Within r2SCAN meta-GGA, HoRhZn (space group Pnma) is found to have an elastic constant C11 of 159 GPa, an elastic constant C12 of 96.7 GPa, an elastic constant C13 of 76.9 GPa, an elastic constant C22 of 137 GPa, an elastic constant C23 of 107 GPa and an elastic constant C33 of 170 GPa.
Within r2SCAN+rVV10, TaSeS (space group R3m) is found to have a CIELAB lightness L* of 60, a CIELAB a* of 2, a CIELAB b* of -3 and a colour coordinate C* (CIELAB) of 4.
Sc6Ag2CO (space group Fm-3m) was studied in r2SCAN meta-GGA, where its oxygen electric field gradient (Vzz) equals 0.00 ×10²¹ V/m².
Within r2SCAN meta-GGA, Sr2NiP2 (space group C2/m) is found to have a Sr 4d partial density of states at the Fermi level per eV per Sr atom of 0.19, a Ni 3d partial density of states at the Fermi level per eV per Ni atom of 0.87 and a P 3p partial density of states at the Fermi level per eV per P atom of 0.34.
Within r2SCAN meta-GGA, Zr6NiPb2 (space group P-62m) is found to have a nickel electric field gradient (Vzz) of 8.05 ×10²¹ V/m², an asymmetry parameter of the electric field gradient at Ni of 0.00, a magnitude of CQ(Ni) of 31.5 MHz, a highest zero-field quadrupole resonance frequency of the Ni nuclei of 15.8 MHz, a lead electric field gradient (Vzz) of 28.6 ×10²¹ V/m² and an asymmetry parameter of the electric field gradient at Pb of 0.00.
Within r2SCAN meta-GGA, LuCuIn (space group P-62m) is found to have a bulk elastic modulus of 90 GPa.
Within r2SCAN meta-GGA, KAlWO5 (space group C2/c) is found to have a conduction-band effective mass of 1.90 mₑ.
Fe3NiP2 (space group Pmc2_1) was studied in r2SCAN meta-GGA, where its d ln μ/d ln V of the magnetic moment μ equals 0.63 and its hydrostatic bulk modulus equals 212 GPa.
In experiments on GeS (alpha-SnS type, Pnma), the bulk modulus is 40.7 GPa. GeS (space group P4/m) was studied in r2SCAN+rVV10, where its bulk elastic modulus equals 17 GPa.
Within r2SCAN+rVV10, RhBi2 (space group C2/m) is found to have a reflectivity for light of wavelength 450 nm of 54 %, a reflectivity for light of wavelength 550 nm of 57 %, a reflectivity for light of wavelength 633 nm of 58 % and a reflectivity for light of wavelength 650 nm of 58 %.
Within r2SCAN meta-GGA, BaCa(CO3)2 (space group P21/m) is found to have an effective hole mass parallel to b of 1.7 mₑ, a hole effective mass at 11° from the a axis of 2.7 mₑ and a hole eff. mass (11° from ab-plane normal) of 22 mₑ.
NaYSiS4 (space group P21/m) was studied in r2SCAN meta-GGA, where its calculated direct band gap equals 2.97 eV.
Within r2SCAN meta-GGA, Fe5Ga (space group Cmmm) is found to have an ε2^inter(3 eV) of 14 and an ε2^inter(5 eV) of 6.2.
Within r2SCAN+rVV10 shifted to the HSE06 gap, C3H9Br3P2 (space group P2_1/c) is found to have a refractive index at 589 nm in a direction 7° from the a axis of 1.93, a 589 nm index of refraction with vibration direction nearly normal to (001) of 2.11 and an index of refraction for b-polarized light (589 nm) of 2.23.
Within r2SCAN+rVV10, Y6AsTe3Se2 (space group C2/m) is found to have a V/N of 26 A^3/atom.
Ba2AgZn (space group Amm2) was studied in r2SCAN meta-GGA, where its shortest Ag–Zn bond length equals 2.83 Å, its shortest Ba–Ag bond length equals 3.38 Å and its shortest Ba–Zn bond length equals 3.40 Å.
ScAg7 (space group Fm-3m) was studied in r2SCAN meta-GGA, where its avg. Bader vol. (Sc) equals 11.5 Å³ and its avg. Bader vol. (Ag) equals 18.7 Å³.
Within r2SCAN meta-GGA, Sr2Rh2Zn (space group Immm) is found to have an ε2^inter(0.5 eV) of 44, an ε2^inter(0.75 eV) of 23, an ε2^inter(1 eV) of 17, an ε2^inter(1.25 eV) of 22, an ε2^inter(1.5 eV) of 15 and an ε2^inter(2 eV) of 13.
Ba4In6O13 (space group Iba2) was studied in r2SCAN meta-GGA, where its avg. Bader vol. (Ba) equals 23.4 Å³, its avg. Bader vol. (In) equals 13.1 Å³ and its avg. Bader vol. (O) equals 14.7 Å³.
CuAs2O6 (space group P4_2/mnm) was studied in r2SCAN meta-GGA, where its copper site moment equals 0.73 Bohr magnetons.
Within r2SCAN+rVV10, Al2SnCl8 (space group C2/c) is found to have an avg. Bader vol. (Al) of 4.5 Å³, an avg. Bader vol. (Sn) of 21.9 Å³ and an avg. Bader vol. (Cl) of 33.1 Å³.
SrCu2GaAl (space group Imm2) was studied in r2SCAN meta-GGA, where its avg. Bader vol. (Sr) equals 18.5 Å³, its avg. Bader vol. (Cu) equals 19.7 Å³, its avg. Bader vol. (Ga) equals 24.4 Å³ and its avg. Bader vol. (Al) equals 13.0 Å³.
PbMg(BO3)2 (space group R-3) was studied in HSE06 hybrid DFT, where its calculated direct band gap equals 3.84 eV, its calculated energy gap including spin-orbit interaction equals 3.60 eV and its calculated direct gap Eg,dir with spin-orbit coupling included equals 3.86 eV.
Within HSE06 hybrid DFT, Rb2MgV3F12 (space group C2/m) is found to have a calculated band-gap energy of 0.0 eV.